Relaxed structures from a DFT study of interstitial H near the interface of amorphous Al2O3 on ZnO(11-20)

They can include metastable forms and reference structures, such as a clean host or a free molecule. Learned potentials proposed many of the starting structures, and made any amorphous part.

A periodic cell (Al100HO278Zn128, charge +1), relaxed in HSE06:
507
Lattice="11.2082 10.4233 0 -11.2082 10.4233 0 0 0 24.4161" pbc="T T T"
Zn 7.508 13.138 0.248
Zn -3.722 13.152 0.228
O -7.278 7.173 0.495
O 3.911 7.177 0.52
O -3.671 10.054 0.548
O -1.575 1.777 0.584
Zn 3.799 5.172 0.623
O 7.531 10.071 0.584
Zn -1.669 10.197 0.572
Zn 9.528 10.245 0.602
O -1.485 12.144 0.584
O -3.654 15.121 0.588
Zn 3.813 15.594 0.594
O -3.667 4.614 0.708
O 1.841 4.633 0.747
Zn 1.83 13.058 0.742
O 1.834 15.064 0.711
Zn 1.979 18.341 0.744
Zn 1.835 2.625 0.774
O -1.755 7.291 0.809
Zn -3.6 7.924 0.776
Zn 1.963 7.932 0.77
Zn 7.612 7.975 0.816
O -9.224 9.815 0.81
O 1.974 9.829 0.805
O -7.451 12.501 0.834
O 3.752 12.527 0.821
O -1.756 17.744 0.848
Zn -1.907 5.252 0.904
Zn -7.478 10.491 0.907
Zn 3.713 10.521 0.929
Zn -1.894 15.718 0.988
Zn -6.39 7.823 2.24
O -4.481 12.542 2.152
O 6.698 12.519 2.203
Zn -4.566 15.646 2.202
Zn -0.874 2.541 2.256
O 4.738 4.659 2.274
Zn -4.582 5.215 2.252
O -4.535 7.219 2.333
O 6.674 7.22 2.346
Zn 4.816 7.824 2.256
O -6.34 9.818 2.322
O -0.842 9.775 2.333
O 4.853 9.813 2.327
O 10.371 9.8 2.346
Zn 1.013 10.418 2.347
Zn -4.486 10.57 2.261
Zn 6.705 10.569 2.304
Zn -0.861 12.948 2.257
O 4.711 15.088 2.269
O 1.026 1.983 2.385
O -0.816 4.541 2.359
O 1.107 7.19 2.429
Zn -0.75 7.819 2.408
Zn -10.181 10.415 2.351
O 1.041 12.41 2.365
Zn -6.342 13.112 2.371
Zn 4.856 13.12 2.372
O -0.815 14.953 2.391
Zn 1.029 15.664 2.44
O 1.11 17.618 2.418
Zn -0.737 18.272 2.441
Zn 1.022 5.236 2.468
Zn -3.598 13.058 3.841
O -1.742 1.978 3.93
O -3.63 4.61 3.917
O -7.3 7.223 3.899
O 3.909 7.211 3.909
Zn -3.596 7.822 3.945
O -3.611 9.814 3.874
O 7.605 9.799 3.894
O -7.296 12.403 3.939
O -1.74 12.396 3.929
O 3.898 12.403 3.938
Zn 7.604 13.059 3.854
O -3.633 15.036 3.89
Zn 3.866 15.666 3.943
Zn 2.028 2.58 3.97
O 2.029 4.563 3.997
Zn -1.754 5.18 3.991
Zn 3.884 5.232 3.954
O -1.73 7.165 3.989
Zn 2.042 7.842 4.014
Zn 7.615 7.812 3.965
O -9.181 9.817 3.982
O 2.019 9.813 3.973
Zn -7.304 10.413 3.951
Zn -1.738 10.413 3.951
Zn 3.895 10.415 3.956
Zn 9.47 10.423 3.97
Zn 2.021 13.009 3.959
O 2.012 14.993 3.985
Zn -1.755 15.604 4.02
O -1.723 17.586 4.006
Zn 2.039 18.268 4.01
Zn -0.774 2.573 5.538
Zn -4.518 5.203 5.547
Zn -6.372 7.804 5.546
Zn -4.499 10.41 5.528
Zn 6.711 10.403 5.543
O -4.49 12.396 5.505
O 6.71 12.386 5.513
Zn -0.785 12.991 5.548
Zn 4.845 13.019 5.548
O 4.815 15.003 5.546
O 1.1 1.957 5.594
O -0.767 4.553 5.582
O 4.825 4.573 5.564
Zn 1.101 5.18 5.625
O -4.507 7.185 5.582
O 1.107 7.162 5.621
O 6.709 7.168 5.598
Zn -0.768 7.785 5.585
Zn 4.843 7.793 5.553
O -6.368 9.783 5.561
O -0.788 9.77 5.569
O 4.843 9.77 5.551
O 10.428 9.767 5.579
Zn -10.12 10.399 5.6
Zn 1.082 10.4 5.588
O 1.087 12.38 5.578
Zn -6.362 13.014 5.561
O -0.788 14.973 5.613
Zn -4.508 15.611 5.551
Zn 1.08 15.609 5.607
O 1.103 17.591 5.618
Zn -0.774 18.208 5.612
O -3.554 4.537 7.138
O 7.655 9.738 7.149
O -3.563 9.756 7.144
Zn -3.552 12.978 7.136
Zn 7.664 12.978 7.128
O -1.678 1.919 7.175
Zn 2.056 2.562 7.198
O 2.056 4.541 7.233
Zn -1.681 5.152 7.222
Zn 3.926 5.167 7.214
O -1.688 7.136 7.207
O 3.93 7.147 7.19
O -7.29 7.159 7.183
Zn -3.554 7.775 7.195
Zn 2.059 7.771 7.231
Zn 7.653 7.76 7.218
O -9.167 9.756 7.207
O 2.04 9.75 7.187
Zn -7.298 10.383 7.181
Zn -1.692 10.37 7.215
Zn 3.908 10.382 7.162
Zn 9.521 10.36 7.228
O -7.277 12.367 7.185
O -1.684 12.353 7.197
O 3.916 12.366 7.161
Zn 2.045 12.99 7.179
O -3.571 14.959 7.174
O 2.033 14.971 7.21
Zn 3.899 15.601 7.181
O -1.686 17.549 7.236
Zn 2.044 18.2 7.235
Zn -1.696 15.567 7.261
Zn 4.898 12.975 8.748
O 1.153 1.917 8.839
Zn -0.728 2.513 8.781
O -0.725 4.492 8.829
O 4.866 4.53 8.844
Zn -4.477 5.152 8.75
O -4.473 7.133 8.844
Zn -0.718 7.748 8.796
Zn -6.344 7.763 8.799
Zn 4.884 7.754 8.801
O -6.351 9.742 8.791
O -0.753 9.728 8.838
O 4.867 9.73 8.754
Zn -4.474 10.348 8.78
Zn 6.741 10.339 8.784
Zn -10.092 10.353 8.836
Zn 1.111 10.366 8.807
O -4.449 12.335 8.791
O 1.138 12.348 8.813
O 6.755 12.324 8.766
Zn -0.739 12.94 8.816
Zn -6.314 12.974 8.785
O 4.858 14.958 8.792
Zn -4.462 15.556 8.822
Zn 1.104 15.562 8.84
Zn -0.74 18.153 8.843
O -0.744 20.132 8.849
Zn 1.141 5.131 8.874
O 1.151 7.115 8.873
O 6.753 7.113 8.875
O -0.763 14.923 8.891
O 1.136 17.545 8.875
O -3.507 4.474 10.306
Zn 3.91 10.363 10.344
O -1.636 1.803 10.396
Zn 2.131 2.552 10.411
O -7.244 7.105 10.434
O -1.634 7.065 10.394
O 3.996 7.106 10.442
Zn -3.497 7.713 10.443
O -9.149 9.692 10.426
O -3.519 9.685 10.361
O 2.061 9.692 10.378
O 7.69 9.663 10.363
Zn -7.294 10.359 10.398
O -7.21 12.351 10.42
O 3.995 12.352 10.374
Zn -3.483 12.919 10.38
Zn 7.721 12.917 10.357
Zn 2.128 12.979 10.387
O -3.517 14.9 10.425
O 2.049 14.965 10.448
Zn 3.928 15.545 10.413
O 2.077 4.535 10.512
Zn -1.636 5.073 10.481
Zn 3.963 5.127 10.489
Zn 2.129 7.729 10.454
Zn 7.709 7.697 10.486
Zn 9.566 10.23 10.534
Zn -1.636 10.257 10.53
O -1.624 12.262 10.465
O -1.631 17.481 10.472
Zn 2.094 18.145 10.473
Zn -1.634 15.489 10.58
Zn -0.625 2.352 11.948
O 4.925 9.715 11.904
Zn -4.353 5.066 11.977
Zn -0.699 7.588 12.043
O -6.286 9.707 11.98
O 1.28 12.191 12.006
O 6.815 12.255 12.047
Zn -0.604 12.799 12.05
Zn 4.905 12.899 12.038
O 1.266 1.781 12.057
O -0.636 4.312 12.068
Zn -6.338 7.705 12.08
Zn 4.927 7.716 12.074
Zn -10.013 10.206 12.148
Zn -4.392 10.206 12.059
Zn 1.199 10.205 12.101
Zn 6.809 10.221 12.06
O -4.411 12.262 12.081
Zn -6.317 12.93 12.089
O 4.96 14.925 12.065
Zn -4.336 15.475 12.132
Zn -0.734 18.031 12.135
O -4.471 7.039 12.221
O 1.26 7.153 12.242
O -0.685 9.574 12.174
O -0.648 14.781 12.225
O -6.264 14.941 12.163
Zn 1.192 15.505 12.215
O -0.693 20.033 12.216
Zn 1.196 5.097 12.254
O 6.788 7.044 12.282
O 1.206 17.545 12.26
O -3.163 4.124 13.134
O -1.942 6.453 13.11
O -3.132 9.198 13.15
O 8.076 9.27 13.174
O 2.657 9.423 13.215
O 2.532 14.518 13.205
O -8.575 9.385 13.28
O 3.712 12.02 13.341
O -3.127 14.55 13.335
O -1.908 16.93 13.304
O 2.531 4.138 13.402
O 3.789 6.786 13.415
O -1.925 11.91 13.447
O -7.511 11.997 13.357
O 9.322 11.979 13.418
O 3.712 17.177 13.409
Al 2.149 2.389 13.531
Al -3.298 7.492 13.522
Al -7.076 10.298 13.543
Al 4.156 10.32 13.469
Al 2.145 12.82 13.508
Al -3.437 12.852 13.452
Al 7.749 12.884 13.456
Al 4.002 15.412 13.514
Al -1.501 4.797 13.619
Al 7.916 7.57 13.606
Al 2.328 7.762 13.586
Al 2.231 18.148 13.621
Al 4.035 5.036 13.688
Al -1.458 15.278 13.827
Al -1.606 9.833 13.866
Al 9.547 10.06 13.873
O 0.293 5.493 14.341
O 0.575 13.014 14.303
O 0.71 2.807 14.44
O 5.532 10.008 14.429
O -0.099 0.271 14.613
O -5.719 10.022 14.552
O -0.142 10.558 14.615
O -1.197 8.238 14.746
O 0.402 15.804 14.689
H -0.431 18.561 14.721
O 6.688 12.495 14.802
O -1.332 18.899 14.836
Al -0.759 1.963 14.856
Al -0.861 12.191 14.886
O -4.325 12.433 14.905
O -6.201 14.638 14.908
O 4.739 14.742 14.937
O -1.609 3.688 15.049
O 1.428 8.091 15.118
O 1.25 18.532 15.128
Al 0.026 7.009 15.155
O -3.554 7.242 15.275
O -1.442 14.068 15.258
Al 1.382 4.288 15.359
O 7.588 7.326 15.352
Al -4.404 10.692 15.411
Al 6.746 10.756 15.372
O -2.677 10.22 15.505
O 8.511 10.505 15.48
Al 0.695 14.269 15.557
O 2.848 5.537 15.665
Al 0.986 9.817 15.738
Al -10.245 9.884 15.776
O 2.349 10.849 15.775
O -8.779 10.748 15.873
O 2.732 16.391 15.889
O 2.295 13.592 15.97
Al -4.932 13.712 15.991
Al 5.992 13.673 15.965
Al 0.92 16.976 15.988
O 2.587 3.028 16.055
O -4.359 4.818 16.233
Al -2.141 7.818 16.215
Al 3.89 4.158 16.339
O 4.991 7.726 16.321
Al 3.575 14.726 16.342
Al -2.112 18.145 16.268
Al -4.678 6.518 16.424
Al 6.351 6.604 16.433
O -5.916 7.801 16.439
O -4.291 15.341 16.358
O -1.052 1.832 16.612
O -0.854 6.657 16.636
O -1.156 12.044 16.626
O -0.88 16.972 16.627
Al -1.201 3.588 16.772
O 0.378 4.391 16.87
Al -7.364 6.874 16.925
Al 3.058 12.001 16.9
O 4.495 13.198 16.944
Al 3.474 6.755 16.977
O 6.286 10.505 17.039
Al -8.059 11.952 16.959
O -6.349 13.169 17.047
Al -1.84 10.446 17.135
O -4.823 10.622 17.114
Al 9.412 10.633 17.057
Al -1.589 13.705 17.082
O -0.161 9.62 17.212
O -0.185 20.14 17.219
O 7.132 13.136 17.348
O 0.169 14.44 17.262
O -3.553 13.274 17.374
O 4.543 5.395 17.547
O 4.573 15.824 17.524
O -2.568 8.735 17.646
O 8.696 8.784 17.62
Al 4.997 9.193 17.613
Al -6.112 9.268 17.616
O 1.766 6.792 17.732
O 1.249 17.186 17.77
Al -3.832 4.487 17.916
O 3.907 10.562 17.876
Al 0.211 5.908 17.993
O -3.94 6.488 18.038
O -7.212 10.583 17.951
O -2.058 4.36 18.116
Al -3.776 15.225 18.058
O -4.051 17.074 18.059
O -7.57 8.027 18.191
Al 6.968 11.657 18.239
Al -0.291 16.251 18.234
Al -4.136 11.813 18.264
O -2.004 15.063 18.341
O 3.874 7.946 18.377
O 2.039 12.037 18.439
O -9.09 11.996 18.518
O 8.633 11.156 18.598
O -2.57 11.094 18.67
O 2.677 14.64 18.775
O 2.77 4.128 18.932
Al -3.65 8.026 18.869
Al 7.581 8.171 18.876
Al -0.08 9.007 18.891
Al 1.167 13.551 18.94
Al -0.258 19.41 18.877
Al 4.428 14.861 19.031
Al 2.174 18.019 19.002
Al 4.499 4.445 19.062
O -0.526 7.297 19.128
Al 2.385 7.656 19.148
O -5.114 9.042 19.128
O 6.128 9.179 19.122
Al 1.301 3.039 19.158
Al -8.441 10.496 19.209
Al 2.784 10.61 19.204
O 6.197 14.565 19.24
O -0.847 17.727 19.238
O -9.696 9.205 19.27
O 1.639 9.24 19.308
O -0.493 12.854 19.309
O -4.93 14.574 19.255
O -0.37 2.379 19.39
O 0.349 4.739 19.392
O 0.308 15.219 19.637
Al -1.277 3.937 19.724
O -4.952 11.92 19.913
O 6.249 11.901 19.928
Al -1.302 14.372 19.942
Al -1.559 11.661 20.104
Al 9.643 11.686 20.087
O -0.811 9.947 20.195
O 10.296 9.948 20.211
O -2.61 2.77 20.295
Al -5.523 10.253 20.41
O -2.624 13.167 20.363
O 2.159 17.1 20.421
O 2.195 6.638 20.487
O -3.07 7.729 20.489
O 7.996 7.771 20.531
Al 5.672 10.279 20.453
Al 6.927 13.547 20.518
Al -1.429 6.941 20.637
O -7.326 10.258 20.648
Al -4.278 13.562 20.596
Al 2.168 15.236 20.588
Al 2.343 4.799 20.701
O 3.876 10.326 20.656
O 4.204 4.706 20.805
O 1.693 13.44 20.769
O 4.086 15.126 20.753
Al -1.613 17.404 20.844
O 1.724 3.064 20.923
O -1.781 5.22 20.878
O -1.859 15.649 21.036
O -4.39 4.373 21.794
O -0.19 7.599 21.757
O -4.601 9.649 21.795
O 6.571 9.677 21.848
O -0.22 18.097 21.783
O -4.378 14.796 21.88
O -1.086 1.186 21.973
Al -0.335 9.944 21.959
O -9.852 10.569 22
O 1.362 10.606 22.019
O -1.087 11.601 21.961
Al 5.21 15.495 22.049
Al -0.362 20.354 21.959
O -5.787 6.831 22.107
Al 1.593 7.103 22.134
Al -4.138 7.771 22.088
Al 7.024 7.822 22.128
Al 1.631 12.422 22.139
Al 1.565 17.533 22.086
Al 1.609 1.945 22.212
Al 5.246 5.084 22.151
O 5.41 6.841 22.18
Al -8.098 10.093 22.324
Al 3.108 10.135 22.336
O 1.732 15.717 22.297
O 1.843 5.294 22.381
Al -2.606 4.937 22.474
O -8.306 8.26 22.524
O 2.906 8.293 22.528
O -7.941 11.976 22.712
O 3.273 12.026 22.691
Al -2.628 15.369 22.657
O -2.715 17.296 22.747
O -2.759 6.776 22.76
O -2.45 3.31 23.088
O -2.446 13.687 23.129
Al -1.114 2.282 23.366
Al -6.656 7.913 23.375
Al 4.533 7.943 23.419
O -1.054 9.215 23.415
Al -1.089 12.681 23.373
O 0.661 13.206 23.45
O 0.654 2.729 23.514
Al -0.999 7.355 23.528
O -6.627 14.58 23.522
O 4.579 14.605 23.47
O -1.043 19.683 23.469
O -0.912 5.323 23.573
O -6.714 9.797 23.55
O 4.476 9.829 23.578
Al -4.874 10.157 23.564
Al 6.317 10.186 23.61
O -5.12 11.994 23.599
O 6.091 12.013 23.632
Al 4.522 12.833 23.649
O -0.954 15.757 23.634
Al -0.978 17.836 23.585
Al -6.694 12.802 23.658
Al 0.806 15.531 23.741
Al 0.836 5.124 23.774
O -4.84 8.241 23.763
O 6.348 8.268 23.813
O 0.858 7.005 23.906
O 0.853 17.42 23.896
